Compound; Space group; Case; Method; Remark; Result
hexagonal Mo1 Ni3; P6_3/mmc, No. 194; -; PBEsol+SOC; -; D(E) averaged from about 0.2 eV below to about 0.2 eV above EF 1.044 states/eV per atom
orthorhombic Co2 Fe5 Ni1; Cmm2, No. 35; -2% uniaxial strain along [100]; SOGGA; -; "D(E) averaged from about 0.2 eV below to about 0.2 eV above EF 1.125 states/eV per atom; spin polarisation near the Fermi level -33.31 %; maximum local spin moment 2.413 μB"
W3VCrN5; R3m; at 3 GPa; DFT (PBEsol); not the ground state; "D(E) averaged from about 0.2 eV below to about 0.2 eV above EF 0.616 states/eV per atom; spin polarisation near the Fermi level 13.74 %; maximum local spin moment 2.353 μB"
tetragonal Ag1 As1 Hf1 Si1; P4/nmm, No. 129; on the lattice of HfCuSiAs; r2SCAN meta-GGA; -; D(E) averaged from about 0.2 eV below to about 0.2 eV above EF 0.192 states/eV per atom
Gd3Cd7; Cmmm; -; HSE06 hybrid DFT; -; "D(E) averaged from about 0.2 eV below to about 0.2 eV above EF 0.414 states/eV per atom; spin polarisation near the Fermi level 0.07 %; maximum local spin moment 7.364 μB"
trigonal Ge2 S1 Sn1 Te2; P-3m1, No. 164; -; r2SCAN meta-GGA; -; D(E) averaged from about 0.2 eV below to about 0.2 eV above EF 0.035 states/eV per atom
RuWO4; Cmmm; -; LDA (VWN); -; D(E) averaged from about 0.2 eV below to about 0.2 eV above EF 0.488 states/eV per atom
trigonal Pt2 S2 Se4 Ti1; P-3m1, No. 164; -1% biaxial strain in the (0001) plane; rev-vdW-DF2; -; "D(E) averaged from about 0.2 eV below to about 0.2 eV above EF 0.330 states/eV per atom; elastic strain energy 1.984 meV atom⁻¹; mean biaxial stress (tension positive) -1.487 GPa"
TaW3Ir2; Cmmm; -; optPBE-vdW; -; D(E) averaged from about 0.2 eV below to about 0.2 eV above EF 0.486 states/eV per atom
Nb2GaC MAX phase; P6_3/mmc, No. 194; -; AM05; -; D(E) averaged from about 0.2 eV below to about 0.2 eV above EF 0.436 states/eV per atom
tetragonal Nb8 Os1; I4/mmm, No. 139; -; r2SCAN meta-GGA; -; D(E) averaged from about 0.2 eV below to about 0.2 eV above EF 0.986 states/eV per atom
hexagonal Co4 Cu1 Ni1; P-6, No. 174; -; vdW-DF2; -; "D(E) averaged from about 0.2 eV below to about 0.2 eV above EF 1.017 states/eV per atom; spin polarisation near the Fermi level -71.02 %; maximum local spin moment 1.587 μB; magnetocrystalline anisotropy per atom (positive favours an easy axis over an easy plane) 0.036 meV atom⁻¹; magnetocrystalline anisotropy energy per unit volume (positive values favor an easy axis) 0.544 MJ/m³; M_orb for the most magnetic atomic species 0.067 μB"
rhombohedral Ag1 Al4 Ni2; R3m, No. 160; -; WC; -; D(E) averaged from about 0.2 eV below to about 0.2 eV above EF 0.442 states/eV per atom
PdAu; R-3m; -3% biaxial strain in the (11-20) plane; DFT (PBEsol); -; "D(E) averaged from about 0.2 eV below to about 0.2 eV above EF 0.753 states/eV per atom; ⟨vF⟩ 4.570 10⁵ m/s; elastic strain energy 21.60 meV atom⁻¹; mean biaxial stress (tension positive) -7.080 GPa"
NbW8; I4/mmm; +1.5% biaxial strain in the (001) plane; r2SCAN meta-GGA; -; "D(E) averaged from about 0.2 eV below to about 0.2 eV above EF 0.369 states/eV per atom; elastic strain energy 12.11 meV atom⁻¹; mean biaxial stress (tension positive) 8.044 GPa"
rhombohedral Co3 Ni3 Ru1; R3m, No. 160; +0.75% biaxial strain in the (0001) plane; DFT (PBEsol); -; "D(E) averaged from about 0.2 eV below to about 0.2 eV above EF 1.366 states/eV per atom; spin polarisation near the Fermi level -53.07 %; maximum local spin moment 1.724 μB; elastic strain energy 2.088 meV atom⁻¹; mean biaxial stress (tension positive) 3.869 GPa"